Simulation summary

* cubic ZrO2 in Fm-3m: r²SCAN calculated band gap Eg 3.87 eV; vs expt.: band gap 5.7 eV (cubic)
* ErNi4In in #216: PBEsol (remark: doubtful) density of states N(E) averaged over approximately EF ± 0.2 eV 1.447 states/eV per atom, spin polarization near the Fermi level -55.16 %
* antiperovskite tetrairon nitride, spins ferromagnetic: PBEsol magnetization M 1.96 μB/atom; vs expt.: Fe4N (Pm-3m): saturation moment per atom 1.8 μB
* ZnCd3S3Se in P1, P1 order with 46% unlike pairs: PBEsol ΔEf -0.63 eV per atom
* TiTaO4 in #119: SevenNet-0 (machine-learned potential) (remark: without LO-TO splitting) highest optical phonon frequency at Γ 508 cm⁻¹
* HfSnS2Se2 in Cm, +2.4% biaxial strain in the (001) plane, other dimensions held: optB88-vdW energy relative to the unstrained structure 7.166 meV atom⁻¹, average in-plane normal stress (+ tensile, − compressive) 1.747 GPa
* magnesium scandium selenide spinel: PW91 (remark: doubtful: it includes the strain energy of another functional's geometry) ΔEf -1.68 eV per atom
* RbCd4As3 in #166, -1% biaxial strain in the (0001) plane: LDA (remark: doubtful) density of states N(E) averaged over approximately EF ± 0.2 eV 0.037 states/eV per atom